DFT-r2SCAN run on CaLa2PtO6 (space group P21/c), (001) surface, ending in half a plane of La over O, from the bulk band edges finished: ionization potential (IP) = 3.43 eV
DFT-HSE06 run on M-type LuTaO4 (space group C2/c), interstitial Ta finished: charge-state transition level (+/0) referenced to the VBM = 4.36 eV, charge-state transition level (+/0) under the CBM = 1.36 eV, charge-state transition level (0/−) referenced to the VBM = 4.68 eV, charge-state transition level (0/−) under the CBM = 1.04 eV
DFT-r2SCAN run on Ba4PtO6 (space group R-3c), (10-11)-oriented surface, O-terminated, with 2 Ba beneath and, on the other side, Ba-terminated, with O beneath finished: average surface formation energy = 1.00 J/m2, unoccupied surface-state depth (E_c − E_ss) = 1.27 eV, mean tensile surface stress τ (in-plane average) = 0.7 N/m
r²SCAN+rVV10 run on Ti2VSe6 (space group C2/m) finished: energy of exfoliation = 19.9 meV/Å^2, energy of exfoliation = 70 meV/atom, exfoliation energy from a more stable stacking = 22.1 meV/Å^2, density of states D(E_F) of the free-standing layer = 0.30 per eV per atom, monolayer work function = 5.71 eV
r²SCAN with HSE06 band edges run on CaAl4S7 (space group Pmn21), S on Al's site, site 4b at 0.12 0.65 0.22, in the growth that favours it most (remark: further charges may be stable) finished: charge-state +1 formation energy (E_F at the VB maximum) = 0.46 eV, charge-state 0 formation energy (E_F at the VB maximum) = 2.02 eV, charge-state -1 formation energy (E_F at the VB maximum) = 3.73 eV, charge-state -2 formation energy (E_F at the VB maximum) = 6.95 eV, charge-state -3 formation energy (E_F at the VB maximum) = 10.00 eV
DFT-r2SCAN run on Ca3SeS2 (space group P-3m1), (10-12)-oriented surface, Ca3SeS2-terminated, with Ca3SeS2 beneath, from the bulk band edges finished: ionization potential (IP) = 4.89 eV
DFT-r2SCAN run on Hf2Au (space group I4/mmm), (001)-oriented surface, terminated by half a layer of Au, with Hf beneath finished: isotropic surface stress f (tensile positive) = 2.2 N/m
r²SCAN+rVV10 run on mercury oxide (HgO) (space group P3221), (11-20)-oriented surface, O-terminated, with 2 Hg beneath and, on the other side, HgO2-terminated, with 2 Hg beneath finished: average surface formation energy = 0.54 J/m2, filled surface-state level above E_v = 0.18 eV, mean tensile surface stress τ (in-plane average) = 0.1 N/m
r²SCAN+U run on Ba4MnTaO8 (space group Cmmm), (111) surface, ending in O over 2 Ba finished: magnetic moment within the atomic spheres of the uppermost Mn atoms = 3.26 μB
r²SCAN with HSE06 band edges run on marcasite-type ruthenium diantimonide, hydrogen interstitial, in the growth that favours it most (remark: further charges may be stable) finished: formation energy with the Fermi level at midgap = 1.06 eV
DFT-HSE06 run on zincblende SiGe, complex of a fluorine interstitial and silicon-site phosphorus, an ordered alloy (remark: P_Si–F_i(+2) can rearrange into a lower defect) finished: metastable charge-state transition level (2+/+) referenced to the VBM = 0.34 eV, metastable charge-state transition level (2+/+) under the CBM = 0.76 eV
DFT-r2SCAN run on β-TaON (space group P21/c), (001) surface, ending in N over O, from the bulk band edges finished: electron affinity (EA) = 4.99 eV
DFT-r2SCAN run on zircon (ZrSiO4), complex of zirconium-site yttrium and oxygen-site nitrogen finished: binding energy of the complex (isolated defects minus complex) for N_O^+ + Y_Zr^- -> (N_O-Y_Zr)^0 = 0.47 eV, binding energy of the complex (isolated defects minus complex) for N_O^0 + Y_Zr^- -> (N_O-Y_Zr)^- = -0.19 eV, binding energy of the complex (isolated defects minus complex) for N_O^- + Y_Zr^- -> (N_O-Y_Zr)^2- = -0.66 eV
DFT-r2SCAN run on Rh2AuSn4 (space group R-3m), (01-12) surface, ending in Rh over Sn finished: workfunction = 4.29 eV
r²SCAN+rVV10 with HSE06 band edges run on Cu2HgGeTe2Se2 (space group C2), mercury-site lanthanum, in the growth that favours it most finished: charge-state +1 formation energy (E_F at the VB maximum) = 1.60 eV, charge-state 0 formation energy (E_F at the VB maximum) = 2.02 eV, charge-state -1 formation energy (E_F at the VB maximum) = 3.15 eV
DFT-HSE06 run on HfZrO4 (space group Pc), vacancy of O next to interstitial H, an ordered alloy (remark: the atom fills the vacancy) finished: binding energy of the complex (isolated defects minus complex) for Fermi level in the middle of the gap = 0.55 eV, binding energy of the complex (isolated defects minus complex) for neutral pair from neutral constituents = 2.81 eV
DFT-HSE06 run on β′-molybdic oxide (space group P21/c), (001)-oriented surface, terminated by half a layer of O, with Mo2O3, O, O, Mo2O3 and 4 O beneath, from the bulk band edges finished: electron affinity (EA) = 6.07 eV; vs expt.: MoO3 (Pnma): electron affinity = 6.4 eV
DFT-r2SCAN run on sodium aurate (NaAuO2) (space group Cmcm), (100)-oriented surface, NaAuO2-terminated, with NaAuO2 beneath finished: calculated band gap energy at the crystal face = 0.95 eV
DFT-HSE06 run on rutile titania, complex of an oxygen vacancy and titanium-site aluminum (remark: sensitive to the host's soft mode) finished: charge-state transition level (2+/+) referenced to the VBM = 0.39 eV, charge-state transition level (2+/+) under the CBM = 2.99 eV, charge-state transition level (+/0) referenced to the VBM = 3.14 eV, charge-state transition level (+/0) under the CBM = 0.25 eV
r²SCAN+rVV10 with HSE06 band edges run on δ-gallium(II) selenide (space group P63mc), hydrogen interstitial finished: zero-phonon energy for hole capture at a centre of charge 0 = 1.07 eV, Franck–Condon shift for hole capture at charge 0 = 0.97 eV
DFT-r2SCAN run on Zr3Ta3N (space group Fd-3m), (111) surface, ending in 3 Zr over TaN3 finished: workfunction = 3.46 eV
r²SCAN+rVV10 with HSE06 band edges run on Bi(HSeO3)(SeO3) (space group Cc), oxygen vacancy, site 4a at 0.22 0.33 0.62, in the growth that favours it most (remark: further charges may be stable) finished: formation energy with the Fermi level at midgap = 1.35 eV
DFT-r2SCAN run on baddeleyite (zirconium oxide), complex of oxygen-site nitrogen and zirconium-site hafnium (remark: Hf_Zr–N_O(+5) may not be converged) finished: charge-state transition level (5+/4+) referenced to the VBM = 0.20 eV
DFT-r2SCAN run on Ca2MgRh4Ge3 (space group P-4m2), (001)-oriented surface, terminated by half a layer of Ca, with Rh beneath finished: workfunction = 3.18 eV
DFT-r2SCAN run on cesium strontium trifluoride (CsSrF3) (space group Pm-3m), (210)-oriented surface, terminated by half a layer of CsF, with SrF2 beneath, from the bulk band edges finished: ionization potential (IP) = 6.88 eV
r²SCAN with HSE06 band edges run on scandium orthotantalate (ScTaO4) (space group Pnc2), scandium vacancy (remark: further charges may be stable) finished: emission FWHM at 300 K for electron capture in charge state 0 = 0.83 eV
DFT-HSE06 run on wurtzite gallium(III) nitride (space group P63mc), complex of gallium-site lithium and gallium-site indium finished: spin magnetic moment in the 0 charge state = 2 μB, spin magnetic moment in the -1 charge state = 1 μB, spin magnetic moment in the -2 charge state = 0 μB
r²SCAN with HSE06 band edges run on disilicon dinitride oxide (Si2ON2) (space group Cmc21), silicon-site nickel (remark: further charges may be stable) finished: unpaired electron number in the q = -1 state = 3, unpaired electron number in the q = -2 state = 2, unpaired electron number in the q = -3 state = 1
DFT-HSE06 run on B4 zinc(II) oxide, complex of a zinc interstitial and zinc-site copper (remark: Cu_Zn–Zn_i(+2) has rearranged away from the named sites) finished: charge-state transition level (2+/+) referenced to the VBM = 0.60 eV, charge-state transition level (2+/+) under the CBM = 1.93 eV
r²SCAN+rVV10 run on Ba4NiPd (space group C2/c) finished: enthalpy of formation = -0.13 eV atom⁻¹
DFT-r2SCAN run on BaGeTeO6 (space group P312), self-trapped hole finished: trapping energy = 0.95 eV, level position above the VBM = 2.68 eV, structural distortion energy ΔE_dist = 1.73 eV
r²SCAN+U run on MnCrSnO6 (space group P42nm), (100)-oriented surface, terminated by 2 O, with O beneath finished: magnetic moment within the atomic spheres of the uppermost Mn atoms = 2.59 μB, magnetic moment within the atomic spheres of the uppermost Cr atoms = 1.59 μB